Calculated properties

## Si-H-terminated α-cristobalite SiO2(101) (4.9 groups/nm²), reaction Si-H* + Ru(tmm)(CO)3 → Si-Ru(CO)3(tmm·H)* (Ru(tmm)(CO)3 = tricarbonyl(trimethylenemethane)ruthenium), slab cell with a surface area of 1.63 nm²
HSE06-D3(BJ)//r2SCAN+rVV10 results
remark: not checked against measurements
energy of the adsorbed products relative to the separated reactants: -0.63 eV